Computed values

| crystal | space group | theory | net magnetic moment μ [μB/atom] |
|---|---|---|---|
| F3H4MnN | Pnma | r2SCAN+U | 0.0 |
| IrO4Rb4 | I4/m | r2SCAN | 0.0 |
| Rb2Cu2Cl5 | Ima2 | r2SCAN+U+rVV10 | 0.1 |
| La23Mg4Rh7 | P63mc | r2SCAN | 0.0 |
| Br5MnRb2 | I4mm | r2SCAN+U+rVV10 | 0.5 |
| CsMn2PuCl8 | R-3 | r2SCAN+U | 1.2 |
| Cr3NiO24P6 | P1 | r2SCAN+U | 0.1 |
| Li3PaZr2Se6 | C2/m | r2SCAN | 0.0 |